Calculated properties

Compound  Space group  Case  lab value  Theory  Remark  Result
Ga/Nb co-substituted ZrO2 (monoclinic, P21/c) with cation fractions of 12.5% and 12.5%, respectively  -  unstressed, disorder represented by a single Zr24Ga4Nb4O64 quasirandom cell  -  DFT-HSE06  not checked against measurements  mean optical dielectric constant 4.60
Mg/Si co-substituted wurtzite AlN with cation-site fractions of 16.7% Mg and 16.7% Si  -  (0001) film, εxx = εyy = +2%, single SQS cell (Al32Mg8Si8N48), single ferroelectric domain  -  DFT (LDA)  the same calculation in r2SCAN+rVV10 missed its lab check  piezoelectric modulus d33,f of a laterally clamped film along the surface normal 7.26 pm/V
dissociation of [Ag(C3H4N2)(H2O)2]⁺ into [Ag(C3H4N2)(OH)], H2O and H⁺ in water  -  ligand, in any protonation state: imidazole  -  ωB97M-V/C-PCM//B3LYP-D4 with no outer waters and a literature proton hydration energy  the same calculation in ωB97M-V/SMD missed its lab check  acid dissociation exponent at 25 °C 8.9
amorphous Ga2O3 (a-Ga2O3)  -  Ga atom (neighbours O at 1.91, 1.91, 1.93 and 2.00 Å; nearest metal Ga at 2.92 Å; 1.89 Å from the defect) with the most spin in its sphere at an O vacancy (charge +1; the missing O was bonded to 3 Ga; nearest metals Ga at 1.7 Å, Ga at 1.9 Å, Ga at 2.4 Å, Ga at 3.3 Å and Ga at 3.6 Å)  -  DFT-r2SCAN  a learned potential made the glass; this form is never the stable one in HSE06  site-projected s spin magnetisation (PAW sphere) 0.058 electrons; spin-up minus spin-down p occupancy of the atom's PAW sphere 0.053 electrons; d spin density integrated over the atom's PAW sphere 0.010 electrons
HfSiO4  I41/amd  Al on Si's site, net spin 2 μB at charge +1 and 1 μB at charge 0  -  DD-r²SCAN  the same atoms are lower as another defect; from an extrapolated curve; such values missed their lab check  reorganisation energy λ for q = +1, starting at the q = 0 equilibrium geometry 1.25 eV; Huang–Rhys S of the final charge state +1 after a vertical transition at the geometry of charge state 0 36
NH3 on the As-dimer-terminated GaAs(100)-(2×2) surface with one H on each dimer  -  molecularly adsorbed at 0.78 per nm²  -  r²SCAN+rVV10  -  Bader net charge on the adsorbed molecule or its fragments -0.01 e; adsorption-induced vacuum level shift -0.26 eV
shorted metal-ferroelectric-metal structure of Pca2_1 Hf0.5Zr0.5O2(001) with Mo(110) as top and bottom electrodes  -  8 cation planes thick, ordered alloy, bcc Mo strained to fit the film, abrupt single-domain model, polarization counted from cubic fluorite, with 1/2 O added and 1/2 H added for each outermost cation at its top interface, polarized toward the top interface, at the interface that the polarization points toward  -  r²SCAN+rVV10  not checked against measurements  areal density of contacts between hydrogen in the film and molybdenum in the electrode 5.0 per nm²; minimum H(film)–Mo(electrode) interatomic distance d_min 1.80 Å; average H(film)–Mo(electrode) contact distance 1.88 Å; areal density of contacts between oxygen in the film and molybdenum in the electrode 21.5 per nm²; minimum O(film)–Mo(electrode) interatomic distance d_min 2.09 Å; average O(film)–Mo(electrode) contact distance 2.22 Å
the gas-phase dissociative electron attachment e⁻ + TaHCl3 → TaHCl2⁻ + Cl  -  -  -  CCSD(T)//ωB97X-D3(BJ)  not checked against measurements; a ground state's spin is unsure  reaction threshold energy from thermochemistry at 0 K 3.46 eV
dissociation of adsorbed SiF3I into SiF3* and I* on Si-terminated Mo3Si(110)  -  -  -  r²SCAN+rVV10//rev-vdW-DF2  the same calculation in rev-vdW-DF2 missed its lab check  transition-state energy relative to the adsorbed reactant 0.23 eV; energy of the activated complex relative to the reactant in the gas phase -0.30 eV
gas-phase reaction Y(MeCp)3 + H2O → Y(MeCp)2(OH) + MeCpH  -  -  -  transition-state theory on ωB97M-V//PBE0-D3(BJ)  not checked against measurements; the saddle lies below the separated products; the barrier from the reactants' complex may be much higher  log10(k′/s⁻¹), with k′ the pseudo-first-order rate constant at 100 Pa co-reactant and 200 °C 1.6; log10(k′/s⁻¹), with k′ the pseudo-first-order rate constant at 100 Pa co-reactant and 300 °C 1.8; log10(k′/s⁻¹), with k′ the pseudo-first-order rate constant at 100 Pa co-reactant and 400 °C 2.0
reaction Al3Ti(s) + Ti(CH3)Cl3(g) → TiAl2(s) + TiC(s) + 1/2 [AlCl3]2(g) + 3/2 H2(g)  -  -  -  rev-vdW-DF2  this method missed its lab check, putting depositions too far uphill  ZPE-uncorrected reaction energy (electronic energies only) -1.29 eV; ΔrG at 200 °C, pi = 1 bar for every gas -1.84 eV; ΔrG at 300 °C, pi = 1 bar for every gas -1.91 eV; ΔrG at 400 °C, pi = 1 bar for every gas -1.98 eV
NbF5 + SiCl3 → NbF4 + SiCl3F (abstraction, gas phase)  -  -  -  r²SCAN-D4//ωB97X-D3(BJ)  the same calculation in ωB97M-V missed its lab check on activation energies  activation enthalpy at 298 K relative to the separated reactants on the doublet surface 1.3 kJ/mol
4H-silicon carbide  #186  4H, isotropic average  thermal conductivity = 4.9 W/(cm K) (4H, very high purity, lightly n-type)  PBEsol (partly with r²SCAN force constants) + Boltzmann transport (3- and 4-phonon and isotope scattering)  not checked against measurements  κph at T = 200 K 913 W/m·K; κph at T = 300 K 425 W/m·K; κph at T = 400 K 269 W/m·K; κph at T = 600 K 155 W/m·K
the gas-phase dissociation GeF3Br⁺ → GeF3⁺ + Br  -  -  -  ωB97M-V//ωB97X-D3(BJ)  not checked against measurements  energy of dissociation at 0 K 1.73 eV
InMe3 adsorbed on chlorinated rutile TiO2(110), with 2.6 terminal Cl and 2.6 bridging Cl per nm²  -  coverage 0.87 per nm², intact  -  RPBE-D3//r²SCAN+rVV10  not checked against measurements; partly dissociated, with a bond stretched by over 18%; depends on the slab's thickness; at best metastable, as a reacted form is lower in r2SCAN+rVV10  adsorption energy E_ads (negative = exothermic) -1.08 eV
indium gallium zinc oxide  #160  F replacing O (FO), orientationally averaged, ordered configuration, Ga1Zn3-coordinated O site, defect charge +1, 1×10²⁰ defects per cm³, scattering by free carriers not included  -  r²SCAN + T-matrix and Boltzmann transport  this method missed its lab check on dopants that give free carriers; the real, disordered material conducts heat much less well  phonon thermal conductivity at 300 K with the defect's mass mismatch but unchanged force constants 24.8 W/m·K
SiMe3Cl adsorbed on β-Si3N4(0001) with 6.0 OH and 6.0 NH per nm²  -  molecularly adsorbed at 0.67 per nm²  -  r²SCAN+rVV10  the surface is metastable, as it has a lower form  length of the shortest O-H···Cl H-bond, measured from the surface H atom to the acceptor 2.25 Å; largest change in d(Si–Cl) from the free to the adsorbed molecule 0.040 Å
otherwise hydrogen-covered silicon (001)-(2×1) surface with SB steps in the rebonded configuration  -  reaction Si3H8(g) → Si3H7* + H* (dissociative adsorption) at two neighbouring rebonded atoms at a step's foot (bare Si and bare Si), 4.73 nm² slab cell  -  HSE06-D3(BJ)//r²SCAN+rVV10  not checked against measurements  adsorption energy of the reactant before it reacts (negative values mean binding) -0.91 eV; energy of reaction, from isolated reactants to product -3.01 eV
Si monovacancy on C49 ZrSi2(021) with Si termination  -  without surface reconstruction  -  DFT-r2SCAN  this method missed its lab check on pure metals' adatoms; another, rearranged cut of this plane is lower; this ideal face wouldn't be stable in equilibrium  migration energy along [100] 0.95 eV; diffusion activation energy parallel to [100], including the defect formation energy, for the stoichiometric crystal at 300 °C 1.32 eV; Em along [100] (from the lowest metastable state on the path) 0.65 eV; Em (⊥ [100]) 1.96 eV; diffusion activation energy Q = E_f + Em across [100], stoichiometric crystal at 300 °C 2.33 eV
vanadium mononitride  #187  vanadium diffusion via vacancies, self-diffusion  -  PBEsol on r²SCAN geometries  not checked against measurements; activation energies built on it missed their lab check  migration barrier in all three dimensions 2.78 eV
nickel monoaluminide  #221  freestanding 1.07 nm thick membrane with (111) surface orientation, made, 13 atomic layers thick, Al-terminated top and bottom, current in the [1-21] direction at 300 K  -  RPBE on rescaled r²SCAN geometries  not checked against measurements  ballistic conductance per unit width 9.89 G₀/nm; conductance per unit cross-section in the ballistic limit 0.701 ×10¹⁵ S/m²; ballistic conductance per unit area normalised by its bulk value 0.691; (σ/τ)/(σ/τ)_bulk at equal constant τ 0.712
tantalum monocarbide  #225  migration of the W interstitial  -  HSE06 on r²SCAN geometries  not checked against measurements; a hybrid on so coarse a k-mesh is unreliable in a metal  migration barrier in all three dimensions 0.52 eV
gaseous FeF3  -  -  -  ωB97M-V//PBE0-D3(BJ)  -  spin multiplicity of the ground state 6
polar Pca2₁ ZrO2 with cation-site fractions of 3.12% Sc and 3.12% Ta  -  fully relaxed, one Zr30ScTaO64 SQS, uniform shift-across (SA) switching path through Pbcm, O passing through the cation planes  -  DFT (LDA)  not checked against measurements  ferroelectric switching barrier 131.4 meV per formula unit; relative energy of the reversed state (initial state = 0, dopants not redistributed) -0.2 meV per formula unit; Ps = ΔP/2 along the c axis 66.4 μC cm⁻²
C49 hafnium disilicide  #63  r²SCAN geometry, c < a < b setting  -  DFT-r2SCAN  -  ρ₀λ product along a (constant mean free path approximation) 20.2 ×10⁻¹⁶ Ω m²; ρλ along the b axis at constant λ 40.3 ×10⁻¹⁶ Ω m²; (ρ₀λ)_c, constant mean free path 16.5 ×10⁻¹⁶ Ω m²; ρλ (constant λ, from direction-averaged σ) 22.2 ×10⁻¹⁶ Ω m²
gas-phase dissociation LuMe2 → LuMe + CH3  -  -  -  CCSD(T)//ωB97X-D3(BJ)  not checked against measurements  bond dissociation energy D_0 1.96 eV
hydroxylated (101) surface of α-cristobalite SiO2, 4.9 OH nm⁻², all single silanols  -  reaction O-Si(SiCl3)Cl2* + H2O → O-Si(SiCl3)Cl(OH)* + HCl (co-reactant's ligand exchange; following O-H* + Si2Cl6 → O-Si(SiCl3)Cl2* + HCl; the grafted Si is bonded to one O of the surface; SiCl3 = trichlorosilyl), 1.63 nm² slab cell  -  ωB97M-V//r²SCAN+rVV10  r2SCAN+rVV10 missed its lab check on barriers  Ea from the adsorbed state 0.53 eV; transition-state energy relative to the separated reactants -0.08 eV; reverse barrier height with respect to the products in their adsorbed state 0.55 eV
iron–bromine neutral-atom pair in isolation  -  lowest state identified, spin-unrestricted SCF  -  scalar-relativistic PBE0  unlike r2SCAN's  difference between the numbers of majority- and minority-spin electrons at 0.4 Å 1
amorphous indium gallium zinc oxide (In:Ga:Zn = 1:1:4 in atomic ratio) with interstitial hydrogen  -  156-atom cell, configuration 2, Fermi energy at the conduction band edge, ½H2 reference  -  HISS  a learned potential made the glass; not checked against measurements  minimum formation energy among the sites for charge +1 -1.11 eV; formation energy at the most stable site in charge state -1 (hydride only at charge -1) 0.28 eV
gaseous NbF5(CO)  -  name: carbonylpentafluoroniobium  -  ωB97M-V//ωB97X-D3(BJ)  -  F 2p weight in the hole orbital created by vertical ionization 90 %; C 2s weight in the hole orbital created by vertical ionization 6 %; RMS radius of the orbital vacated by vertical ionization 2.0 Å
cubic aluminum antimonide  -  Be replacing Al (BeAl), defects of charge -1 at 1 × 10²⁰ cm⁻³, no scattering by free electrons or holes  -  PBEsol (partly with r²SCAN force constants) + T-matrix and Boltzmann transport  the same calculation in r2SCAN missed its lab check on dopants that give free carriers; the defect's scattering is probably a little low  LTC at 300 K with a 20 nm boundary MFP 4.40 W/m·K; LTC at 300 K with a 100 nm boundary MFP 10.0 W/m·K; LTC at 300 K with a 1000 nm boundary MFP 20.9 W/m·K
(110) face of bare molybdenum  -  ordered monolayer of the amine C4H11N (R-NH2 → RNH2*, R = butyl), coverage 4.77 molecules nm⁻², 1 per surface cell  -  r²SCAN+rVV10 on rev-vdW-DF2 geometries  not checked against measurements  ΔE_rxn per molecule (vs uncoated surface + gas, negative if favourable) -1.35 eV; substrate work function before coating 4.76 eV